Simulation summary

At the r2SCAN+rVV10 level, Ca2PtHgAs2 (space group Pmmn) shows a ΔHf of -0.95 eV/atom.
According to r2SCAN meta-GGA, CuFeSc2O5 (space group P-6m2) has a crystal density of 4.47 g/cm3, an energy above the convex hull of competing phases of 25 meV atom⁻¹ and an atomisation energy per atom of 6.10 eV/atom.